Calculated properties

compound & space group & case & method & remark & result \\
\hline
Y-doped wurtzite Al$_{0.75}$Sc$_{0.25}$N with Y on 16.7% of cation sites & - & (0001) film, ε$_{xx}$ = ε$_{yy}$ = -3%, single SQS cell (Al$_{28}$Sc$_{12}$Y$_8$N$_{48}$), single ferroelectric domain & r2SCAN+rVV10 & this method missed its lab check & effective thin-film piezoelectric coefficient d$_{33}$,f (substrate-clamped, along the surface normal) 7.04 pm/V \\
V_O with added S near the a-HfO$_2$/a-InGa$_3$Zn$_2$O$_8$ interface & - & at a depth of 0.7 Å in amorphous InGa$_3$Zn$_2$O$_8$ from interface 1 & TASK & one site in one model; shallow levels aren't counted; includes a wider rearrangement of the stack; its depth differs with its charge & equilibrium trap charge state with E$_F$ at E$_v$ of a-InGa$_3$Zn$_2$O$_8$ 4 e; stable defect charge for the Fermi level at the bottom of the conduction band of amorphous InGa$_3$Zn$_2$O$_8$ 0.00 e \\
pair of neutral Zn and Br atoms in vacuum & - & lowest state found, referenced to the free atoms & scalar-relativistic Hartree-Fock & not checked against measurements & energy relative to the separated atoms at R = 0.6 Å 937.4 eV; energy relative to the separated atoms at R = 0.7 Å 546.2 eV; energy relative to the separated atoms at R = 0.8 Å 306.4 eV; energy relative to the separated atoms at R = 0.9 Å 179.8 eV; energy relative to the separated atoms at R = 1 Å 110.3 eV; energy relative to the separated atoms at R = 1.1 Å 69.90 eV \\
the reaction Mo(cyclo[C(CHCH3)CHCHCHCHCH])* → Mo* + cyclo[C(CHCH3)CHCHCHCHCH]* on Mo(111) & - & - & r2SCAN+rVV10//rev-vdW-DF2 & the same calculation in rev-vdW-DF2 missed its lab check; a much lower path may exist; an earlier saddle may be higher; no saddle, and the path may rise further & ΔE$_{max}$ of the proposed path vs. adsorbed reactant 1.13 eV \\
amorphous multicomponent oxide with In, Ga and Zn cations in a mole ratio of 1:3:2 & - & In atom (with a share of the trapped electrons; neighbours O at 2.09, 2.17, 2.25 and 2.40 Å; nearest metal Zn at 2.67 Å; 3.27 Å from the defect) at interstitial H (charge -1; as a hydroxyl; nearest metals Ga at 2.4 Å, Zn at 2.6 Å, In at 2.9 Å, Zn at 3.0 Å and Zn at 3.0 Å) & r2SCAN & such values missed their lab check, which had only other elements; a learned potential made the glass; metals trap two of the electrons, and in HSE06 such forms are almost never as stable as charge +1; includes a lasting rearrangement of the glass; the sign means little, as η is near 1 & quadrupole coupling constant C_Q of ¹¹⁵In -186 MHz; electric field gradient asymmetry parameter 0.98 \\
InGaZnO4 & P2/m & Hf on In's site next to a vacancy of Zn, Ga and Zn ordered in rows, charge 0, spin 1/2, on the In site with 6 O at a mean 2.19 Å, about C1 symmetry, nucleus: O with 1 Ga at 1.89 Å and 1 Zn at 1.99 Å, with the most spin & r2SCAN on HSE06 geometries & this charge is never the stable one & eQV_zz/h at the ¹⁷O nucleus -12.0 MHz; spin-up minus spin-down electron count in the atom's Voronoi cell 0.769 electrons \\
WC & P-6m2 & randomly placed Si atoms on W sites, 5.9 per 100 lattice sites, or 12% of the W sites, atoms at rest, averaged over directions & r2SCAN + Kubo-Greenwood on PBEsol geometries & not checked against measurements; the true value may be far higher, owing to localization; some light atoms bonded to each other & residual (zero-temperature) resistivity 405 μΩ·cm; specific residual resistivity of the defects ρ$_0$/c 69 μΩ cm per % of sites \\
clean (110) surface of tungsten & - & reaction Hf(OtBu)4 → Hf(OtBu)3* + OtBu* (Hf(OtBu)4 = tetrakis(tert-butoxo)hafnium) at a full inhibitor layer of 3-hexyne (bound by hexyne → C6H9* + ½ H2; 3.4 per nm²), in-plane cell area 1.48 nm² & optB88-vdW//r2SCAN+rVV10 & not checked against measurements; a surface atom is drawn up, over an unknown barrier; from a constrained structure, not a true saddle & transition-state energy referenced to the reactants at infinite separation 4.22 eV; E$_{TS}$ − E$_{IS}$, with the adsorbed state as initial state (IS) 5.35 eV; transition-state destabilization by the inhibitor (positive if raised), inhibited minus uninhibited surface at their respective best sites 6.64 eV \\
a-Ga-Zn-O (cation ratio Ga:Zn = 2:1) & - & O atom (neighbours Ga at 1.85 Å (which has 4 O), Zn at 1.91 Å (4 O), Ga at 1.92 Å (5 O); 2.63 Å from the defect) at an O vacancy (charge +1; the missing O was bonded to 3 Ga; nearest metals Ga at 1.9 Å, Ga at 2.1 Å, Ga at 2.4 Å, Ga at 2.8 Å and Zn at 3.1 Å) & HSE06 on r2SCAN geometries & a learned potential made the glass; this form is never the stable one in HSE06 & s-orbital spin population in the atom's PAW sphere 0.005 electrons; p-orbital spin population in the atom's PAW sphere 0.060 electrons \\
atomic Co on a single SnS$_2$ sheet (1T polytype, isolated adatom) & - & - & transition-state theory on r2SCAN+rVV10 & this method missed its lab check on barriers; may depend on the cell and k-mesh & k$_{hop}$ per path along the easiest direction (T = 25 °C) 2.4e-07 s⁻¹; k$_{hop}$ per path along the easiest direction (T = 100 °C) 0.0022 s⁻¹; k$_{hop}$ per path along the easiest direction (T = 250 °C) 72 s⁻¹; k$_{hop}$ per path along the easiest direction (T = 400 °C) 23000 s⁻¹ \\
otherwise H-covered 4H-SiC(000-1) with bilayer steps & - & reaction SiH3CH3(g) → SiH2CH3* + H* (dissociative adsorption; SiH2CH3 goes to the C atom and H to the Si atom) at an atom of a step's edge and the lower terrace's nearest (bare Si and bare C), 2.62 nm² cell & r2SCAN+rVV10 & this method missed its lab check on barriers; a barrierless path may exist; a lower path may exist; the saddle may be that of another motion & surface reaction barrier from the adsorbed reactant, E$_{act}$ 0.01 eV; apparent barrier referenced to separated reactants -0.58 eV; activation energy of the reverse reaction 2.08 eV; overall energy barrier (largest rise from any state to a later one) 0.01 eV \\
hydroxylated monoclinic ZrO$_2$($\bar{1}$11) facet bearing 4.5 bridging OH groups per square nanometer & - & reaction O-H* + SiMe2(NMe2)2 → O-SiMe2(NMe2)* + HNMe2 (SiMe2(NMe2)2 = bis(dimethylamino)dimethylsilane), 1.33 nm² supercell, gas pressure 10 Pa & transition-state theory on ωB97M-V//r2SCAN+rVV10 & r2SCAN+rVV10 missed its lab check on sticking probabilities; includes a rearrangement of the surface & Arrhenius activation energy at 250 °C, relative to the adsorbed state 1.15 eV; decadic logarithm of the rate coefficient in s⁻¹ for reaction out of the adsorbed state at 250 °C 2.5 \\